DFT results

We ran r2SCAN on a (001)-oriented Fe$_2$MoB$_4$ surface (Immm) (12.5 Å thin film) and found that its density of states within about 0.2 eV of the Fermi level is 0.360 states/eV per atom, its spin polarisation near the Fermi level is -40.93 % and its largest spin moment on one atom is 2.118 μB.
When a film with its surfaces parallel to the (100) planes of InPd$_2$Sb (around 8 Å in thickness, indices relative to the ordered structure's axes, outermost In exchanged for Sn) is calculated with PBE, the density of states within about 0.2 eV of the Fermi level is 0.397 states/eV per atom.
When a (0001)-oriented D019 InTi$_3$ surface (P6$_3$/mmc) (9.5 Å thin film) is calculated with revPBE, the density of states within about 0.2 eV of the Fermi level is 1.639 states/eV per atom.
We ran rev-vdW-DF2 on a (010)-oriented WTa surface (P2/m) (11.3 Å thin film) (remark: doubtful) and found that its density of states within about 0.2 eV of the Fermi level is 0.852 states/eV per atom.
When a film with its surfaces parallel to the (010) planes of MoTa (~14 Å thick ({110} of the parent cubic lattice), outermost Ta replaced by Nb) is calculated with BLYP, the density of states within about 0.2 eV of the Fermi level is 0.776 states/eV per atom.
When the (110) surface of Ta5As4 (I4/m) (13.8 Å film) is calculated with PBEsol, the density of states within about 0.2 eV of the Fermi level is 0.429 states/eV per atom.
We ran BLYP on a (010)-oriented W$_3$SiGe$_5$ surface (Fmm2) (21.2 Å thin film) and found that its density of states within about 0.2 eV of the Fermi level is 0.504 states/eV per atom.
When a film with its surfaces parallel to the (111) planes of Au (around 12 Å in thickness) is calculated with r2SCAN, the density of states within about 0.2 eV of the Fermi level is 0.287 states/eV per atom.
We ran PBE on the (100) surface of TiNiSi2 (Pmn21) (5.7 Å film) and found that its density of states within about 0.2 eV of the Fermi level is 0.713 states/eV per atom.
We ran PBE on the (001) surface of orthorhombic PtSi (Pnma) (6.0 Å film) and found that its density of states within about 0.2 eV of the Fermi level is 0.520 states/eV per atom.
We ran optB88-vdW on Nb$_2$CS$_2$ (R$\bar{3}$m) and found that its density of states within about 0.2 eV of the Fermi level is 0.325 states/eV per atom.
When a (11$\bar{2}$0)-oriented Al$_2$GaNi$_2$ surface (P3m1) (8.0 Å thin film) is calculated with LDA (remark: doubtful), the density of states within about 0.2 eV of the Fermi level is 0.450 states/eV per atom.
We ran PBEsol on a (11$\bar{2}$0)-oriented NiPd surface (R$\bar{3}$m) (4.0 Å thin film) and found that its density of states within about 0.2 eV of the Fermi level is 1.896 states/eV per atom, its spin polarisation near the Fermi level is -75.23 % and its largest spin moment on one atom is 0.909 μB.
When a (10$\bar{1}$0)-oriented SiC surface (P6$_3$/mmc) (7.4 Å thin film) is calculated with WC, the density of states within about 0.2 eV of the Fermi level is 0.420 states/eV per atom.
We ran r2SCAN on a (001)-oriented beta-MoB surface (7.7 Å thin film) and found that its density of states within about 0.2 eV of the Fermi level is 0.628 states/eV per atom.
We ran LDA on a (11$\bar{2}$0)-oriented Al$_3$Ir surface (P6$_3$/mmc) (10.7 Å thin film) and found that its density of states within about 0.2 eV of the Fermi level is 0.225 states/eV per atom.